## Ga2In2N5Sc [Imm2, #44]
DFT-LDA results
mean atomic volume: 13.2 A^3/atom

## Al4Ir5W [P4/mmm, #123]
PET-OMAD-S (machine-learned potential) results
mean atomic volume: 13.6 A^3/atom